At the r2SCAN+rVV10 level, the reaction O-SnMe(NMe2)2* + H2O → O-SnMe(NMe2)(OH)* + HNMe2 (co-reactant's ligand exchange; following O-H* + SnMe(NMe2)3 → O-SnMe(NMe2)2* + HNMe2; the grafted Sn is bonded to one O and one OH of the surface) on hydroxylated β-Ga₂O₃(010) with 5.8 terminal and 5.8 bridging OH/nm² (1.37 nm² cell) shows a length of the new Sn-O bond in the product of 2.38 Å and a length of the new H-O bond in the product of 0.96 Å.